First-principles data

tetragonal Sr₂MnS₂F₂ in No. 115 by HSE06 => calculated widest gap near the Fermi level 3.833 eV, calculated gap between filled and empty levels 3.833 eV, largest spin moment on one atom 4.387 μB
tetragonal Ni₅GaBi in No. 123, Ge on the Bi site, substituted fraction x = 1/4 by HSE06 => density of states within about 0.4 eV of the Fermi level 0.338 states/eV per atom
trigonal SrCu₂SnSb₂ in No. 164, Te on the Sb site, substituted fraction x = 1/8 by PBEsol => substitution energy -0.30 eV
M-YTaO4 in C2/c, Sr substituting for Y, 1 in 4 by TASK => net spin moment of the cell 0.996 μB, largest spin moment on one atom 0.126 μB
TmSb in Fm-3m, (001) surface, 12.2 Å film by PBEsol+U+SOC (remark: doubtful: it includes the strain energy of another functional's geometry) => surface energy 0.86 J/m²
monoclinic CoPt₂Ni₃ (010) in No. 8, 3.9 Å thick layer by PBEsol+DMFT => largest lasting moment of a d shell in the paramagnet 1.825 μB, largest instantaneous moment of a d shell 1.977 μB
monoclinic Ni₂VPO₇ in No. 8, Au on the Ni site, substituted fraction x = 1/6 by GW (G0W0@r2SCAN) => calculated widest gap near the Fermi level 1.880 eV, calculated gap between filled and empty levels 1.880 eV
cubic BaMg₃ (110) in No. 225, 16.5 Å thick layer by PBEsol => density of states within about 0.2 eV of the Fermi level 0.777 states/eV per atom
cubic Sr₂AlSbO₆ in No. 225, neutral Sr vacancy, supercell size: 40 atoms by PBEsol => mean outward shift of the defect site's first shell of neighbours 0.098 Å, largest shift of a host atom 0.099 Å
tetragonal CdS (100) in No. 136, 10.6 Å thick layer by HSE06 => calculated smallest direct gap 2.490 eV; vs experiment: bulk CdS (greenockite, P63mc): band gap = 2.4 eV
rhombohedral Ca₂RuAgO₆ in No. 146, Sr on the Ca site (site 1 of 2), substituted fraction x = 1/14 by HSE06 => calculated widest gap near the Fermi level 1.067 eV, calculated gap between filled and empty levels 1.067 eV, net spin moment of the cell 7 μB, largest spin moment on one atom 1.591 μB
tetragonal BaSr₂Sc₂O₆ (101) in No. 139, 12.0 Å thick layer by SevenNet-l3i5 (machine-learned potential) => surface energy 0.60 J/m²
monoclinic SrAuSbTe₃ in No. 11, Bi on the Sb site, substituted fraction x = 1/4 by HSE06 => calculated widest gap near the Fermi level 0.953 eV, calculated gap between filled and empty levels 0.953 eV
tetragonal Pd₄Au₃Sn (100) in No. 139, 6.3 Å thick layer by HSE06 => calculated band gap 0.00 eV
monoclinic Ti₃Cu₂Al₄ (001) in No. 12, 20.3 Å thick layer by HSE06 => calculated band gap 0.00 eV
tetragonal scheelite LuNbO₄ (001), 10.7 Å thick layer by PBEsol => surface energy 0.95 J/m²
rhombohedral FrNbF₆ (112̄0) in No. 148, 4.1 Å thick layer by PBEsol => mean distance to the nearest neighbour 2.039 Å, distance between the film's outermost nuclei 2.652 Å, shortest distance between two atoms 1.902 Å
hexagonal VNi₃ (101̄0) in No. 194, 8.5 Å thick layer by r2SCAN+rVV10 => surface energy 2.89 J/m²
rhombohedral HfPt₂S₆ in No. 148, nanosheet, number of layers: 2 by HSE06+D3 (remark: doubtful) => hole mass (harmonic mean over directions) 0.804 m_e
tetragonal NiGe₄ (001) in No. 125, 10.4 Å thick layer by WC => density of states within about 0.2 eV of the Fermi level 0.359 states/eV per atom
tetragonal Cs₂VF₄ (001) in No. 139, 21.9 Å thick layer by PBEsol (remark: not the ground state) => work function 1.33 eV
KTi3O6 in P21/m by SevenNet-0 (machine-learned potential) => bulk modulus 90 GPa
full-Heusler MnFe₂Si, Ti on the Fe site, substituted fraction x = 1/16 by HSE06 => density of states within about 0.4 eV of the Fermi level 0.354 states/eV per atom, spin polarisation near the Fermi level -17.41 %, net spin moment of the cell 57.33 μB, largest spin moment on one atom 3.100 μB
trigonal ZrSnPt₂S₈ in No. 164, neutral S vacancy (site 4 of 4), supercell size: 36 atoms by N12-SX => calculated widest gap near the Fermi level 0.728 eV, calculated gap between filled and empty levels 0.728 eV